Calculated properties

Q: What does MACE-MPA-0 (machine-learned potential) give for Pd4NiCu2 in C2/m?
A: The E_f is 0.0 eV atom⁻¹.

Task: estimate the OFR2 result for TiCu8 in I4/mmm (remark: doubtful: it includes the strain energy of another functional's geometry).
Answer: E_f 0.0 eV atom⁻¹

Task: estimate the vdW-DF2 result for Ir4La8Ba in C2/m (remark: doubtful: it includes the strain energy of another functional's geometry).
Answer: E_f -0.6 eV atom⁻¹

Q: What does r2SCAN+rVV10 give for In6NiRh5 in P2/m?
A: The E_f is -0.5 eV atom⁻¹.

Task: estimate the r²SCAN result for Sn3GaMg4Sr4 in Pm.
Answer: E_f -0.6 eV atom⁻¹

Task: estimate the r²SCAN result for Hg4CdZn4MgSe4Te6 in P1.
Answer: E_f -0.5 eV atom⁻¹

Task: estimate the HSE result for Co3Fe2Mn in P4/mmm (remark: doubtful: it includes the strain energy of another functional's geometry).
Answer: E_f -0.3 eV atom⁻¹

Q: What does r2SCAN-L give for AlPd4Ag2 in P1 (remark: doubtful: it includes the strain energy of another functional's geometry)?
A: The E_f is -0.3 eV atom⁻¹.

Q: What does rVV10 give for GeSeTe in P21/m?
A: The E_f is -0.1 eV atom⁻¹.

Q: What does r²SCAN give for Ge6Si5C in Cm?
A: The E_f is 0.2 eV atom⁻¹.

Q: What does r2SCAN+SOC give for LaN2 in C2/c (remark: doubtful: it includes the strain energy of another functional's geometry)?
A: The E_f is -1.0 eV atom⁻¹.

Task: estimate the SOGGA result for GaFeMn2 in Fm-3m (remark: doubtful: it includes the strain energy of another functional's geometry).
Answer: E_f 0.0 eV atom⁻¹

Q: What does r²SCAN give for D1a Ni4W?
A: The E_f is -0.1 eV atom⁻¹.

Task: estimate the SG4 result for Y2Cu2Ga in Cmmm (remark: doubtful: it includes the strain energy of another functional's geometry).
Answer: E_f -0.4 eV atom⁻¹

Task: estimate the HSE result for InRh3Mg2 in P4/mmm (remark: doubtful: it includes the strain energy of another functional's geometry).
Answer: E_f -0.7 eV atom⁻¹

Q: What does HSE give for BiRh6Mg5 in Cmmm (remark: doubtful: it includes the strain energy of another functional's geometry)?
A: The E_f is -0.7 eV atom⁻¹.

Task: estimate the r²SCAN result for Ti3Fe5RuSi3 in Imm2.
Answer: E_f -0.6 eV atom⁻¹

Task: estimate the vdW-DF2 result for SnCu4Au4 in I4/m (remark: doubtful: it includes the strain energy of another functional's geometry).
Answer: E_f 0.2 eV atom⁻¹

Task: estimate the HSE result for Li8Be4Sn3Ge in P-43m.
Answer: E_f -0.2 eV atom⁻¹

Q: What does MACE-MPA-0 (machine-learned potential) give for InLu3S6 in R-3?
A: The E_f is -1.6 eV atom⁻¹.

Task: estimate the MACE-MPA-0 (machine-learned potential) result for Ti4Nb3 in I4/mmm (remark: doubtful: it relaxed to a cell whose proportions differ from the given one's by over 8%).
Answer: E_f 0.0 eV atom⁻¹

Q: What does GGA-PBEsol give for Sc3Mn2IrSn3 in Amm2?
A: The E_f is -0.5 eV atom⁻¹.

Q: What does rev-vdW-DF2 give for Zr3HfS8 in R-3m?
A: The E_f is -1.7 eV atom⁻¹.

Task: estimate the HSE result for Pt4IrCo3Si4 in I-42m (remark: doubtful: it includes the strain energy of another functional's geometry).
Answer: E_f -0.5 eV atom⁻¹

Q: What does r²SCAN give for PdCd3 in P63/mmc?
A: The E_f is -0.2 eV atom⁻¹.

Q: What does r2SCAN+rVV10 give for Ni6Fe in R-3 (remark: doubtful: it includes the strain energy of another functional's geometry)?
A: The E_f is 0.0 eV atom⁻¹.

Q: What does rev-vdW-DF2 give for Ag4Ca4Te4I3Cl in Cm?
A: The E_f is -1.2 eV atom⁻¹.

Task: estimate the vdW-DF3-opt2 result for Sn2AgAu in P21/m (remark: doubtful: it includes the strain energy of another functional's geometry).
Answer: E_f -0.1 eV atom⁻¹

Task: estimate the r²SCAN result for NiPd2Te6 in P-31m (remark: doubtful: two programs disagree under PBEsol).
Answer: E_f -0.3 eV atom⁻¹

Task: estimate the HSE result for Hg2Cu4Si2S4Te3Se in P1.
Answer: E_f -0.4 eV atom⁻¹

Q: What does HSE give for Nb4BC7 in P-6m2?
A: The E_f is 0.5 eV atom⁻¹.

Task: estimate the optB88-vdW result for ZrTeSe in Cm (remark: doubtful: it includes the strain energy of another functional's geometry).
Answer: E_f -1.0 eV atom⁻¹